DFT results

Task: estimate the r2SCAN with HSE06 band edges result for a substitutional lanthanum impurity at the calcium site in triclinic CaO5Si2 (2i position, fractional coordinates 0.11, 0.53, 0.21) (remark: further charges may be stable).
Answer: unpaired electron count at charge +1 0.00 and unpaired electron count at charge 0 1